First-principles data

Task: estimate the r²SCAN result for Co2GaAl (space group P4/mmm).
Answer: absorptive part of the interband relative permittivity at 0.5 eV 21, absorptive part of the interband relative permittivity at 0.75 eV 20, absorptive part of the interband relative permittivity at 1 eV 22, absorptive part of the interband relative permittivity at 1.25 eV 22, absorptive part of the interband relative permittivity at 1.5 eV 20 and absorptive part of the interband relative permittivity at 2 eV 21

Q: What does r²SCAN+U give for La2NiPdO6 (space group P21/c)?
A: The 5d orbital population per La atom (occupied states) is 1.1, the band center ε_5d − E_VBM of occupied La states is -2.90 eV, the 4f orbital population per La atom (occupied states) is 0.2, the band center ε_4f − E_VBM of occupied La states is -1.94 eV, the 3d orbital population per Ni atom (occupied states) is 8.1 and the band center ε_3d − E_VBM of occupied Ni states is -2.89 eV.

Task: estimate the r²SCAN result for Pd3Cu2Au3 (space group Immm).
Answer: absorptive part of the interband relative permittivity at 0.5 eV 37, absorptive part of the interband relative permittivity at 0.75 eV 63, absorptive part of the interband relative permittivity at 1 eV 35, absorptive part of the interband relative permittivity at 1.25 eV 25, absorptive part of the interband relative permittivity at 1.5 eV 21 and absorptive part of the interband relative permittivity at 2 eV 15

Q: What does r²SCAN+U give for orthorhombic Y2NpO6 (space group Immm, #71)?
A: The distance to the convex hull is 8 meV per atom and the density ρ is 7.55 g/cc.